Simulation summary

LiCoC4O4 (P-43m), B substituting for C, 25% B by sX-LDA (remark: doubtful) => computed widest gap near the Fermi level 1.809 eV
monoclinic CaH4O4P2 (C2/c), Cl_O center (2-fold site), substitution level 1/16 by r2SCAN+D3(BJ) => lattice constant a 15.26 Å, lattice constant b 5.809 Å, lattice constant c 6.594 Å, mean distance from the doped site to its nearest neighbour 2.479 Å, change in volume per atom 5.594 %
tetragonal ordered Mg0.5Zn0.5Rh2Ga (P4/mmm) by PBEsol => volume 13.5 Å³ per atom
triclinic ordered AuN2Te0.5Se0.5 (P1) by DD-r2SCANH => computed band gap 1.89 eV
Ni (Fm-3m), Sc substituting for Ni, 1 in 27 by OFR2 => density of states within about 0.4 eV of the Fermi level 1.349 states/eV per atom, spin polarisation near the Fermi level -62.94 %, largest spin moment on one atom 0.630 μB
trigonal BaMnP2Se8 (P-3) by EV93 => net magnetic moment 0.25 μB per atom
stannite Cu2Se4SnZn, Ir_Cu center, substitution level 1/8 by r²SCAN (remark: doubtful: the moment doesn't fit the electron count, so bands are partly filled on this k-mesh) => net spin moment of the cell 0.963 μB, largest spin moment on one atom 0.475 μB
tetragonal CoIr3La2Si4 (P-4m2), neutral Si_Ir center (site 1 of 3), 30-atom supercell, elemental reference states by HSE06 (remark: doubtful: it includes the strain energy of another functional's geometry) => formation energy 2.63 eV
trigonal Ge4Ir (P3_121), Mg_Ge center (site 2 of 3), substitution level 1/24 by PBEsol => density of states within about 0.4 eV of the Fermi level 0.294 states/eV per atom
orthorhombic PtSi2Zr (Cmcm) by MACE-MPA-0 (machine-learned potential) (remark: without LO-TO splitting) => highest zone-center phonon frequency 432 cm⁻¹
monoclinic Cu9In2Mg (C2/m), neutral In_Cu center (site 3 of 3), 36-atom supercell, elemental reference states by PBEsol (remark: doubtful: it relaxed to a cell whose proportions differ from the given one's by over 8%) => formation energy 0.36 eV
Sc6As5Te (C2/m), Ga substituting for Sc (site 2 of 2), 1 in 18 by PBEsol => density of states within about 0.4 eV of the Fermi level 0.251 states/eV per atom
orthorhombic CaO4Ti2 (Cmcm), Ga_Ti center, substitution level 1/12 by r2SCAN+SOC => substitution energy 3.20 eV
4H-SiC (P63mc), Li substituting for Si (site 1 of 2), 1 in 16 by DD-RSH-CAM => computed widest gap near the Fermi level 1.543 eV, computed gap between filled and empty levels 0.000 eV [measured: undoped SiC (4H, P63mc): band gap = 3.25 eV (300 K)]
orthorhombic CrO2 (Pnma), S_O center (site 2 of 2), 12.5% S doping by r²SCAN (remark: doubtful: the k-mesh, or the interpolation on it, may be too coarse) => net spin moment of the cell 8.495 μB
monoclinic FeGaSc4 (C2/c), (001) face, 10.6 Å thin film by PBEsol => density of states within about 0.2 eV of the Fermi level 1.103 states/eV per atom
orthorhombic B2InV5 (Immm) by AM05 (remark: doubtful: it includes the strain energy of another functional's geometry) => formation energy -0.18 eV per atom
tetragonal BNi3 (I-4), (100) face, 8.3 Å thin film by r2SCAN+rVV10 => computed band gap 0.00 eV [measured: bulk BNi3 (Pnma): band gap = 0 eV (a metal, no gap)]
monoclinic Hf2In3Ti4 (C2/m), (100) face, 20.7 Å thin film by r2SCAN+D3(BJ) => surface energy 2.06 J/m²
cubic AlFe3 (Fm-3m), Ge_Al center, substitution level 1/8 by PET-OMat-S (machine-learned potential) => substitution energy 0.25 eV
MgNd2Ni2 (P4/mbm) by r²SCAN => density of states within about 0.2 eV of the Fermi level 0.932 states/eV per atom, spin polarisation near the Fermi level 28.62 %, largest spin moment on one atom 3.200 μB
tetragonal GeLaMn (P4/nmm), Sn_Ge center, substitution level 1/8 by PBEsol+DMFT => largest lasting moment of a d shell in the paramagnet 3.610 μB, largest instantaneous moment of a d shell 3.748 μB
tetragonal CuSb2U (P4/nmm), (100) face, 4.3 Å thin film by CHGNet 0.3.0 (machine-learned potential) => surface energy 0.40 J/m²
Ti3VC2N2 (Cm), (010) surface, 7.4 Å film by r²SCAN => density of states within about 0.2 eV of the Fermi level 0.439 states/eV per atom